Q: What does HSE06+rVV10 on r2SCAN+rVV10 geometries give for one Pd atom on a free-standing trigonal-prismatic (1H) WSe2 monolayer missing one Se atom from its upper face (deposited from above, final relaxed position, 80 atoms in the periodic sheet)?
A: The ε_HOMO relative to E_vac on the atom's side is -5.48 eV and the bottom empty electronic level, measured from the vacuum level on the side where the atom sits is -3.64 eV.

Task: estimate the r2SCAN+rVV10 result for one Cs atom on a free-standing pristine WSe2 monolayer with the trigonal prismatic 1H structure (adsorbed state, 81-atom supercell of the sheet) (remark: the spin state depends on the k-mesh).
Answer: ε_HOMO relative to E_vac on the atom's side -2.55 eV and bottom empty electronic level, measured from the vacuum level on the side where the atom sits -2.49 eV

Q: What does r2SCAN+rVV10 give for one Mg atom on free-standing pristine hexagonal bilayer SiO2 (where it lands, in a periodic sheet of 84 atoms)?
A: The ε_HOMO relative to E_vac on the atom's side is -4.77 eV and the bottom empty electronic level, measured from the vacuum level on the side where the atom sits is -2.38 eV.

Task: estimate the HSE06+rVV10 on r2SCAN+rVV10 geometries result for one In adatom on free-standing monolayer 1H-MoS2 with one Mo replaced by Re (adsorbed state, 81-atom supercell of the sheet).
Answer: ε_HOMO relative to E_vac on the atom's side -4.70 eV and bottom empty electronic level, measured from the vacuum level on the side where the atom sits -3.83 eV

Q: What does HSE06+rVV10 on r2SCAN+rVV10 geometries give for one Fe atom on free-standing monolayer InSe with one Se vacancy in the upper face (where it lands from above, in a periodic sheet of 63 atoms)?
A: The ε_HOMO relative to E_vac on the atom's side is -5.50 eV and the bottom empty electronic level, measured from the vacuum level on the side where the atom sits is -4.50 eV.

Task: estimate the HSE06+rVV10 on r2SCAN+rVV10 geometries result for single Na atom on free-standing ML 1H-MoS2 with an in-plane S divacancy, both vacancies in the top face at adjacent sites (deposited from above, final relaxed position, 79 atoms in the periodic sheet).
Answer: ε_HOMO relative to E_vac on the atom's side -5.27 eV and bottom empty electronic level, measured from the vacuum level on the side where the atom sits -4.30 eV

Task: estimate the HSE06+rVV10 on r2SCAN+rVV10 geometries result for single Sb atom on free-standing ML 1H-WS2 with an in-plane S divacancy, both vacancies in the top face at adjacent sites (deposited from above, final relaxed position, 79 atoms in the periodic sheet).
Answer: ε_HOMO relative to E_vac on the atom's side -6.04 eV and bottom empty electronic level, measured from the vacuum level on the side where the atom sits -5.35 eV

Task: estimate the HSE06+rVV10 on r2SCAN+rVV10 geometries result for one Mo atom on free-standing monolayer 1H-MoS2 with one S vacancy in the top face, under 2% biaxial tensile strain (deposited from above, final relaxed position, 80 atoms in the periodic sheet).
Answer: ε_HOMO relative to E_vac on the atom's side -6.07 eV and bottom empty electronic level, measured from the vacuum level on the side where the atom sits -4.61 eV

Q: What does HSE06+rVV10 on r2SCAN+rVV10 geometries give for one lithium atom on an unsupported hexagonal BN monolayer with a 21.8° tilt boundary of five- and seven-membered rings, with B-B bonds (deposited from above, final relaxed position, 96 atoms in the periodic sheet) (remark: the cell has a second, opposite boundary)?
A: The ε_HOMO relative to E_vac on the atom's side is -3.05 eV and the bottom empty electronic level, measured from the vacuum level on the side where the atom sits is -1.51 eV.

Task: estimate the r2SCAN+rVV10 result for one chromium atom on an unsupported 1T-SnS2 monolayer with two sulfur vacancies, one on each side, at the closest possible distance (adsorbed state, 46-atom supercell of the sheet) (remark: the spin state depends on the k-mesh).
Answer: ε_HOMO relative to E_vac on the atom's side -5.79 eV and bottom empty electronic level, measured from the vacuum level on the side where the atom sits -5.25 eV

Task: estimate the HSE06+rVV10 on r2SCAN+rVV10 geometries result for single Ti adatom on a free-standing pristine 1T-PtS2 monolayer (adsorbed state, 48-atom supercell of the sheet).
Answer: ε_HOMO relative to E_vac on the atom's side -5.85 eV and bottom empty electronic level, measured from the vacuum level on the side where the atom sits -4.66 eV

Task: estimate the r2SCAN+rVV10 result for free-standing defect-free H-phase MoS2 monolayer with one Ag adatom, at 4% biaxial tensile strain (adsorbed state, 81-atom supercell of the sheet) (remark: the spin state depends on the k-mesh).
Answer: ε_HOMO relative to E_vac on the atom's side -4.72 eV and bottom empty electronic level, measured from the vacuum level on the side where the atom sits -4.61 eV

Task: estimate the r2SCAN+rVV10 result for free-standing monolayer 1H-MoS2 with one S vacancy in the upper face, at 6% biaxial tension (in a periodic sheet of 80 atoms).
Answer: highest filled level relative to the vacuum (upper face) -5.76 eV and lowest empty level relative to the vacuum (upper face) -5.29 eV

Task: estimate the r2SCAN+rVV10 result for one W atom on free-standing monolayer 1H-MoTe2 with one Mo vacancy (where it lands, in a periodic sheet of 62 atoms).
Answer: ε_HOMO relative to E_vac on the atom's side -4.66 eV and bottom empty electronic level, measured from the vacuum level on the side where the atom sits -4.26 eV

Task: estimate the r2SCAN+rVV10 result for single Cu atom on free-standing pristine h-BN monolayer (adsorbed state, 72-atom supercell of the sheet).
Answer: ε_HOMO relative to E_vac on the atom's side -4.22 eV and bottom empty electronic level, measured from the vacuum level on the side where the atom sits -2.65 eV

Q: What does r2SCAN+rVV10 give for single Pt atom on unsupported 1H-phase WSe2 monolayer with one substitutional O at an upper-face Se site (deposited from above, final relaxed position, 81 atoms in the periodic sheet)?
A: The ε_HOMO relative to E_vac on the atom's side is -5.19 eV and the bottom empty electronic level, measured from the vacuum level on the side where the atom sits is -3.68 eV.